DFT results

- Al$_2$SeTe$_2$ in R$\bar{3}$m: LDA electronic DOS in a window of about ±0.2 eV centered on the Fermi energy 0.295 states/eV per atom
- PtAgCu$_2$ in P2/m, +2% biaxial strain in the (001) plane: GGA-PBEsol electronic DOS in a window of about ±0.2 eV centered on the Fermi energy 0.330 states/eV per atom, average v$_F$ 7.586 10⁵ m/s, strain energy per atom 9.756 meV per atom, mean in-plane stress σ$_∥$ (positive = tensile) 5.429 GPa
- breithauptite (nickel monoantimonide), +2% biaxial strain in the (0001) plane, other dimensions held: PBEsol+SOC electronic DOS in a window of about ±0.2 eV centered on the Fermi energy 0.574 states/eV per atom, average v$_F$ 5.507 10⁵ m/s
- ZrTiSi$_2$ in P2$_1$/m: GGA-PBE electronic DOS in a window of about ±0.2 eV centered on the Fermi energy 0.303 states/eV per atom
- WMoC in I$\bar{4}$m2: revTPSS electronic DOS in a window of about ±0.2 eV centered on the Fermi energy 0.411 states/eV per atom
- PbHgSSe in P4/mmm: SCAN electronic DOS in a window of about ±0.2 eV centered on the Fermi energy 0.257 states/eV per atom, average v$_F$ 6.528 10⁵ m/s
- CoNiGeSi in Pmm2, +2.4% biaxial strain in the (010) plane: WC electronic DOS in a window of about ±0.2 eV centered on the Fermi energy 0.596 states/eV per atom, average v$_F$ 2.811 10⁵ m/s
- Co$_2$PF in R$\bar{3}$m, at 2 GPa: GGA-PBE electronic DOS in a window of about ±0.2 eV centered on the Fermi energy 0.698 states/eV per atom, average v$_F$ 2.684 10⁵ m/s
- Mg$_2$PdZn in P4/mmm: revTPSS electronic DOS in a window of about ±0.2 eV centered on the Fermi energy 0.300 states/eV per atom
- ZrPt2Se6 in P-3m1: GGA-PBEsol electronic DOS in a window of about ±0.2 eV centered on the Fermi energy 0.163 states/eV per atom
- PtNi$_5$ in Cmmm: GGA-PBE electronic DOS in a window of about ±0.2 eV centered on the Fermi energy 1.640 states/eV per atom, spin polarization near the Fermi level -75.41 %, largest single-site spin moment (m$_{max}$) 0.686 Bohr magnetons
- Mg$_2$MoN$_2$I in P$\bar{6}$m2: PW91 electronic DOS in a window of about ±0.2 eV centered on the Fermi energy 0.442 states/eV per atom